{"compound": "clean RuAl(110) surface", "system": "surface Al atom (bonded to 6 Ru and 3 Al, and to O of the adsorbate; 0.1 Å above the adsorbate-free surface's top heavy atom) beside intact adsorbed SO2, adsorbate coverage of 1.00 per nm²", "method": "r2SCAN+rVV10", "minimum Al–Ru bond length [angstrom]": 2.53, "distance from Al to its farthest bonded Ru neighbor [angstrom]": 2.75, "d_min(Al–Al) [angstrom]": 2.93, "longest Al–Al bond length [angstrom]": 2.98, "surface–adsorbate Al–O bond length [angstrom]": 1.87}